Compound  Case  Method  Remark  Ionization potential [eV]
PtO$_2$  2D sheet  HSE06@PBE  -  8.05
PbSe  sheet, on the lattice of SnSe  GGA-PBEsol  -  4.12
Hg2SnBr6  sheet  HSE  -  7.05
ZrSn2S6  sheet, on the lattice of TiSn2S6  GGA-PBEsol  -  6.39
WS$_2$  2D sheet, both in-plane lattice constants changed by +3%  GGA-PBE  -  5.54
ordered In$_{0.5}$Ga$_{0.5}$Se  2D sheet, both in-plane lattice constants changed by +2.25%  GGA-PBEsol  doubtful  5.92
MoO$_3$  2D sheet, both in-plane lattice constants changed by +2%  r²SCAN  -  9.01
WSeTe  2D sheet, both in-plane lattice constants changed by -1.2%  r2SCAN+rVV10  -  4.98
InGaSSe  2D sheet  r2SCAN+D3(BJ)  -  6.29
ordered Mg$_{0.5}$Hg$_{0.5}$Br$_2$  2D sheet  r²SCAN  -  7.29
ZrS$_2$  2D sheet, both in-plane lattice constants changed by +1.5%  HSEsol  -  7.17
Ge$_2$MoCrTe$_6$  2D sheet  r²SCAN  -  5.31
Bi$_2$ScSbTe$_6$  2D sheet  MS2  doubtful  5.53
Bi$_2$Sb$_2$SeTe$_5$  2D sheet  HSE  doubtful  5.56
Zr2S3Se  sheet, -0.8% biaxial strain in its plane  HSE  -  7.28
P  2D sheet, both in-plane lattice constants changed by +1.6%  MS2  -  5.40
YOCl  2D sheet  HSE06@PBE  -  8.45
ordered AlSe$_{0.5}$S$_{0.5}$  2D sheet  GGA-PBE  -  6.02
Sc$_2$SeTe$_2$  2D sheet  HSE  -  5.70
GeSe  2D sheet, both in-plane lattice constants changed by -1.5%  RPBE  -  3.79
MoSSe  2D sheet, both in-plane lattice constants changed by +1%  r²SCAN  doubtful  6.11
SnGeBi$_4$Te$_8$  2D sheet, both in-plane lattice constants changed by +3.6%  HSE06@PBE  -  5.41
ordered GaSe$_{0.5}$S$_{0.5}$  2D sheet, +2% uniaxial strain along the shortest lattice vector, other dimensions fixed  PW91  doubtful  5.90
WTe$_2$  2D sheet  r²SCAN  -  4.81